Computed values

| Crystal | Space group | Case | Method | Remark | Result |
|---|---|---|---|---|---|
| amorphous SiO2 with 4.1 OH per nm² | - | band of the C-C stretch of CH3 bonded to C (mixed with the N-C stretch of CH3 bonded to N; the higher in wavenumber of 2 such; one mode per cell) at the reacting site before the step O-H* + O-Hf(NEtMe)3* → (O)2Hf(NEtMe)2* + HNEtMe (earlier: Hf(NEtMe)4 binds at O-H and loses NEtMe as HNEtMe), 1.5 nm² cell | DFT (PBEsol) | such values missed their lab check in r2SCAN+rVV10; one small patch, and a learned potential made the glass | band position (harmonic approximation) 1026 cm⁻¹ |
| w-AlN | - | Ge_Al–Y_Al pair, charge 0, spin 1/2, about C1 symmetry, nucleus: N with 3 Al at 1.87 to 1.91 Å and 1 Ge at 1.96 Å, 1.96 Å from the atom with the most spin | hybrid DFT (HSE06) | this charge is never the stable one | a_iso(¹⁴N) 55.0 MHz; dipolar hyperfine coupling T of ¹⁴N (A∥ = A_iso + 2T) 4.52 MHz; quadrupolar coupling constant CQ for nitrogen-14 1.63 MHz; electric field gradient asymmetry parameter 0.29; integrated spin magnetization in the atom's Voronoi volume 0.108 electrons; s-projected spin magnetization within the atom's PAW sphere 0.018 electrons |
| m-HfO2 | - | Nb_Hf–Sn_Hf pair, charge 0, spin 1/2, about C1 symmetry, nucleus: Hf with 7 O at 2.05 to 2.25 Å, 3.4 Å from the atom with the most spin | r²SCAN on HSE06 geometries | - | integrated spin magnetization in the atom's Voronoi volume 0.009 electrons |
| amorphous In-Zn-O with In:Zn = 1:3 | - | Zn atom (bonded to 3 O; to 4 O without the defect; 2.82 Å from the defect) at an O vacancy with one H 3.7 Å away (charge -1; as H on metal; the missing O was bonded to 4 Zn; the metals nearest to the vacant site are Zn at 1.3 Å, Zn at 1.7 Å, Zn at 1.7 Å, Zn at 2.8 Å and In at 3.3 Å) | HSE06 on r²SCAN geometries | such values missed their lab check; a learned potential made the glass; it may ionize in a larger cell; metals trap two of the electrons, and in HSE06 such forms are almost never as stable as charge +1; includes a lasting rearrangement of the glass | QCC C_Q for Zn-67 53.6 MHz |
| hydroxylated m-ZrO2(-111) surface with terminal OH, bridging OH and H2O coverages of 2.3, 2.3 and 2.3 nm⁻² | - | N atom (in C9H24HfN3; bonded to 2 C and Hf; one of 2 alike) of the adsorbed product of the step O-H* + Hf(NEtMe)4 → O-Hf(NEtMe)3* + HNEtMe, coverage = 0.75/nm2 | PBEsol ΔSCF on r²SCAN+rVV10 geometries | not checked against measurements; the product may have lower forms | N 1s core-electron binding energy (CEBE) relative to that of N with 2 C and one Hf as bonded neighbors in the free TEMAH molecule -0.75 eV |
| (2×1)-reconstructed Si(100) surface with one Si–OH and one Si–H per dimer, all Si–OH on the same side of the row | - | O atom (bonded to C and Ti; one of 4 alike) of intact adsorbed Ti(OMe)4, coverage = 0.85/nm2 | PBEsol ΔSCF on r²SCAN+rVV10 geometries | its lab check passed, but had no case like this; the surface is metastable, as it has a lower form; at best metastable, as a reacted form is lower | BE(O 1s) relative to E_vac of the surface prior to adsorption (single-line experimental calibration) 535.75 eV |
| β-Si3N4(0001) surface terminated with 6.0 NH2 and 6.0 NH per nm² | - | band of the bend of NH bonded to two Si (the higher in wavenumber of 2 such; one mode per cell) at the reacting site before the step N-MoF5* + NH3 → N-MoF4(NH2)* + HF (earlier: MoF6 binds at N-H and loses F as HF; one surface proton had also moved), slab model with a cell area of 1.5 nm² | DFT (PBEsol) | such values missed their lab check in r2SCAN+rVV10 | band position (harmonic approximation) 1202 cm⁻¹ |
| sapphire (Al2O3) | - | Mo_Al, charge 0, spin 3/2, about C3 symmetry, nucleus: Al with 6 O at 1.84 to 1.97 Å, 2.84 Å from the atom with the most spin, mean of 3 alike | hybrid DFT (HSE06) | the isotropic part lacks core polarization | ²⁷Al Fermi contact coupling A_iso 2.96 MHz; axial part b of the aluminum-27 hyperfine interaction (A∥ = A_iso + 2b) 0.71 MHz |
| reactant complex of the gas-phase oxidative addition Cu(hfac) + CH3CH2I → Cu(C2H5)(hfac)I | - | singlet; hfac: hexafluoroacetylacetonate | ωB97X-D3(BJ) | - | relative entropy at 298 K and 1 bar (vs. separated reactants) -158.1 J/(mol K); q_Hirshfeld (first reactant fragment) -0.21 e |
| rutile SnO2 | P42/mnm | Zn on Sn's site, charge -1, spin 1/2, about Cs symmetry, nucleus: Sn with 6 O at 2.02 to 2.09 Å, 4.82 Å from the atom with the most spin, mean of 2 alike | PBEsol on HSE06 geometries | the isotropic part lacks core polarization | isotropic ¹¹⁹Sn hyperfine coupling constant A_iso 34.8 MHz; ¹¹⁹Sn dipolar hyperfine coupling T (A∥ = a_iso + 2T) -0.22 MHz |
| α-Ga2O3 | - | S_O, charge state 0, 1×10²⁰ defects per cm³ | PBEsol (partly with r²SCAN force constants) + T-matrix and Boltzmann transport | the same calculation in r2SCAN missed its lab check | average defect scattering rate of 1.5 THz phonons from mass contrast alone 0.013 ns⁻¹; average defect scattering rate of 2 THz phonons from mass contrast alone 0.042 ns⁻¹; average defect scattering rate of 3 THz phonons from mass contrast alone 0.21 ns⁻¹; average defect scattering rate of 4 THz phonons from mass contrast alone 0.43 ns⁻¹; average defect scattering rate of 6 THz phonons from mass contrast alone 0.57 ns⁻¹; average defect scattering rate of 8 THz phonons from mass contrast alone 12 ns⁻¹ |
| gaseous GaMe2(NHtBu) | - | name: (tert-butylamido)dimethylgallium | binary-encounter-Bethe (BEB) theory on Hartree-Fock orbitals with an ωB97M-V threshold | this method missed its lab check | σ_max (total electron-impact ionization) 21.8 Å² |
| amorphous In-Ga-Zn oxide (In:Ga:Zn = 5:1:3) | - | O atom (bonded to 4 In at 2.09 to 2.29 Å) (the lower in coupling of 2 such), defect-free, quenched sample 6 | LAK on r²SCAN geometries | such values missed their lab check; a learned potential made the glass | C_Q (e²qQ/h) of ¹⁷O 1.47 MHz |
| amorphous In-Ga-O with In:Ga = 1:2 | - | In atom (with a share of the trapped electrons; neighbours O at 2.17, 2.19, 2.20 and 2.25 Å; nearest metal In at 2.94 Å; 1.91 Å from the defect) at an O vacancy holding one H (charge -1; as H on metal; the missing O was bonded to 2 In and 1 Ga; nearest metals In at 1.9 Å, In at 1.9 Å, Ga at 1.9 Å, In at 3.3 Å and Ga at 3.5 Å) | r²SCAN ΔSCF | not checked against measurements; a learned potential made the glass; metals trap two of the electrons, and in HSE06 such forms are almost never as stable as charge +1; without the cell's charged background, about 0.2 eV higher per unit of positive charge | In 3d binding energy relative to the average for indium in the defect-free film -0.29 eV |
| Mo(N(CH3)2)4(a) → Mo(N(CH3)2)3(a) + N(CH3)2(a) on Mo(110) at an Al precoverage of 14.3 nm⁻² | - | periodic surface cell of 1.75 square nanometres | harmonic transition-state theory on optB88-vdW//rev-vdW-DF2 | the same calculation in rev-vdW-DF2 missed its lab check on clean surfaces' barriers; the path may rise further; only an estimate, as no saddle converged; may be too fast, as any rise to the separated fragments isn't counted | log10(kf/s⁻¹) at 200 °C 6.7; log10(kf/s⁻¹) at 300 °C 7.7; log10(kf/s⁻¹) at 400 °C 8.4; log₁₀ of the surface reaction probability per collision from the gas phase at 300 °C -0.6 |
| F/Ge(110) at a coverage of one F on every top-layer Ge atom | - | etch step (*Ge)(*GeF)2GeF + H2O(g) → (*Ge)(*GeF)GeF(OH) + *GeHF (H2O breaking the Ge-Ge chain bond), lateral cell size: 1.36 nm² | transition-state theory on HSE06-D3(BJ)//r²SCAN+rVV10 | r2SCAN+rVV10 missed its lab check on barriers | log10(r/s⁻¹) for barrier crossing per vacant site from the gas at 1 Torr and 25 °C -21.0; log10(r/s⁻¹) for barrier crossing per vacant site from the gas at 1 Torr and 250 °C -11.3; log10(r/s⁻¹) for barrier crossing per vacant site from the gas at 1 Torr and 600 °C -6.0; log₁₀[k(25 °C)/s⁻¹] for reaction from the adsorbed complex -17.2; log₁₀[k(250 °C)/s⁻¹] for reaction from the adsorbed complex -4.7; log₁₀[k(600 °C)/s⁻¹] for reaction from the adsorbed complex 2.1 |
| 3C-SiC | F-43m | Ni on Si's site, 3C polytype, charge +1, spin 1/2, about C3v symmetry, nucleus: Si with 4 C at 1.87 to 1.89 Å, 3.13 Å from the atom with the most spin, mean of 3 alike | DD-PBE0 on HSE06 geometries | the isotropic part lacks core polarization | ²⁹Si isotropic hyperfine coupling constant -11.6 MHz; anisotropic HF interaction constant b for ²⁹Si (defined by A∥ = a + 2b) -2.08 MHz |
| amorphous In-Ga-Zn oxide (In:Ga:Zn = 1:3:6) | - | Zn atom (bonded to 4 O; 2.70 Å from the defect) at interstitial H (charge -1; as a hydroxyl; nearest metals Zn at 2.6 Å, Zn at 2.7 Å, Zn at 2.9 Å, Ga at 3.0 Å and In at 3.2 Å) | HSE06 on r²SCAN geometries | such values missed their lab check; a learned potential made the glass; it may ionize in a larger cell; metals trap two of the electrons, and in HSE06 such forms are almost never as stable as charge +1 | QCC C_Q for Zn-67 -11.2 MHz |
| amorphous Al2O3 on an amorphous In3GaZn2O8 substrate | - | O atom (bonded to 2 Al at 1.74 to 1.78 Å with an angle of 121°; 2.4 Å from the defect's centre; 0.4 Å into the amorphous In3GaZn2O8 from the interface) at C on O's site with added H (charge +5; 0.7 Å into the amorphous In3GaZn2O8 from the interface) in a stack | PBEsol ΔSCF on HSE06 geometries | atoms' shifts narrowly missed their lab check; one small model of the interface; includes a wider rearrangement of the stack; an unsure alignment; atoms move off their sites | O 1s core-level shift with respect to the mean binding energy in the interior of a-In3GaZn2O8 without the defect 0.02 eV; initial-state component of the O 1s binding-energy shift, referenced to the average peak position inside the pristine a-In3GaZn2O8 -1.00 eV; final-state term in ΔEB(O 1s), taking the interior mean of the defect-free amorphous In3GaZn2O8 as zero 1.02 eV |
| hydrolytic cleavage of the indium–oxygen bond of the In2O3 model compound In(OH)2(H2O)-OIn(OH)2(H2O) facilitated by aqueous NH3 | - | with 3 extra water molecules treated explicitly, 1 mol L⁻¹ etchant, via hydrolysis | r²SCAN-D4/SMD//B3LYP-D4 | this method missed its lab check; the change with temperature is unreliable; rough, as its top isn't a saddle; the metal has fewer neighbors than in many solids, so may react far more easily than its film; the metal may hold too few waters; ωB97M-V's barriers on metals are below measured ones; forms with a further bridge, which can be much lower, were left out | base-10 logarithm of the per-bond Eyring rate in s⁻¹ at 80 °C and an etchant concentration of 1 mol L⁻¹ 7.7 |
| a-Si2N2O terminated by NH2 (1.7 nm⁻²), OH (3.4 nm⁻²) and NH (3.4 nm⁻²) | - | O atom (in C2HF3O2; bonded to C, and to Si of the surface) of reacted CF3COOH (inserted into a surface Si-N bond), coverage = 0.85/nm2 | PBEsol ΔSCF on r²SCAN+rVV10 geometries | its lab check passed, but had no case like this; one small patch, and a learned potential made the glass; the surface is metastable, as it has a lower form; other products may be lower | BE(O 1s) relative to E_vac of the surface prior to adsorption (single-line experimental calibration) 537.53 eV; O 1s chemical shift referenced to the substrate's own O 1s line 1.18 eV |
| rutile TiO2 | - | Ir_Ti, charge 0, spin 1/2, about C2h symmetry, nucleus: O with 3 Ti at 1.95 to 1.98 Å, 4.08 Å from the atom with the most spin, mean of 4 alike | r²SCAN on HSE06 geometries | in a test radical the isotropic part was over 25% off the all-electron value | isotropic ¹⁷O HFCC -0.59 MHz; anisotropic part b of the ¹⁷O hyperfine interaction (A∥ = a_iso + 2b) -0.51 MHz |
| BN | F-43m | interstitial Si, charge +2, no free-carrier scattering, 1e20 defects/cm³ | HSE06 (partly with r²SCAN force constants) + T-matrix and Boltzmann transport | the same calculation in r2SCAN missed its lab check on dopants that give free carriers; the defect's scattering is probably a little low; from a small supercell, whose images affect the defect strongly | phonon thermal conductivity degradation (T = 300 K) 75 %; 300 K thermal resistivity rise due to defects 3.2 m K/kW |
| the reaction HCOOH* → HCOO* + H* on Ir(211) precovered with 1.6 (Cp) per nm² | - | 1.82 nm² cell | r²SCAN+rVV10//rev-vdW-DF2 | the same calculation in rev-vdW-DF2 missed its lab check on clean surfaces' barriers; the clean surface's cell may differ in width | difference in gas-referenced transition-state energy between the covered and clean surfaces (covered − clean) -0.05 eV |
| wurtzite ZnO | P63mc | Al on Zn's site next to Mg on Zn's site, charge +1, Cs symmetry, local vibrational mode: the 2nd highest of 9 | DFT (r2SCAN) | its lab check passed, but had no case like this | harmonic wavenumber ν̃ 695 cm⁻¹ |
| amorphous In-Zn-O with In:Zn = 1:1 | - | O atom (bonded to 1 In and 2 Zn at 1.85 to 2.02 Å), melt-quench model no. 6, without defects | LAK on r²SCAN geometries | such values missed their lab check; a learned potential made the glass | C_Q (e²qQ/h) of ¹⁷O 4.47 MHz |
| surface reaction SiH2I2* → SiHI2* + H* on the silicon-terminated (111) face of C54-phase TiSi2 at an initial N(CH3)2 coverage of 3.7 per nm² | - | periodic surface cell of 1.36 square nanometres | optB88-vdW//rev-vdW-DF2 | not checked against measurements; it may split as it lands; the layer rearranges into a higher form than its reference, and a lower one may exist | ΔEr (each adsorbed species calculated separately) -0.39 eV |
| Ru(10-10) (clean surface) | - | ordered monolayer of the phosphonic acid C12H27O3P (R-PO(OH)2 → RPO3H* + ½ H2, R = dodecyl), 3.49 molecules/nm², 2 per cell | BEEF-vdW on rev-vdW-DF2 geometries | not checked against measurements | SAM formation energy per molecule vs the unfunctionalized surface and gas-phase precursor (negative if exothermic) -2.66 eV; bare-surface work function Φ0 4.96 eV |
| Rh(CH3)Cl2···In(CH3)2Cl product complex formed by gas-phase ligand exchange between RhCl3 and In(CH3)3 | - | spin singlet | ωB97X-D3(BJ) | - | q_Hirshfeld (first reactant fragment) -0.37 e |
| pristine (100) face of TiC | - | ordered monolayer of the thiol C12H26S (R-SH → RS* + ½ H2, R = dodecyl) | BEEF-vdW on rev-vdW-DF2 geometries | not checked against measurements; a small difference, which magnifies errors | energy change per molecule added on taking the packing density from 3.57 to 4.29 per nm² (negative if energy is released) 0.6 eV; energy change per molecule added on taking the packing density from 4.29 to 5.36 per nm² (negative if energy is released) -1.1 eV |
| amorphous In-Zn oxide (In:Zn = 2:1) | - | In atom (bonded to 5 O; 3.78 Å from the defect) at interstitial H (charge -1; as H on metal; nearest metals Zn at 1.6 Å, Zn at 1.7 Å, In at 2.9 Å, In at 3.3 Å and Zn at 3.6 Å) | DFT (r2SCAN) | not checked against measurements; a learned potential made the glass; usually not the lowest form at this charge; includes a lasting rearrangement of the glass; without the cell's charged background, about 0.2 eV higher per unit of positive charge; with the core hole its sign may differ | initial-state In 1s core-level shift (CLS) from the mean In binding energy in the defect-free film 0.17 eV; defect-induced initial-state shift in the In 1s binding energy of the same atom 0.12 eV |
| InGaZnO4 (amorphous, low density, 5.53 g/cm³) | - | O atom (neighbours Zn at 2.01 Å (which has 4 O), Zn at 2.10 Å (4 O), In at 2.13 Å (4 O), In at 2.28 Å (6 O); 2.85 Å from the defect) at an O vacancy (charge 0; the missing O was bonded to 1 In, 1 Ga and 2 Zn; nearest metals Ga at 1.6 Å, Zn at 1.8 Å, In at 2.2 Å, Zn at 2.6 Å and Ga at 3.5 Å) | r²SCAN with half a core hole | such values missed their lab check; a learned potential made the glass | O K-edge NEXAFS onset shift referenced to the same atom without the defect -0.36 eV; shift in the center of gravity of the O K-edge absorption relative to the same atom without the defect -0.19 eV |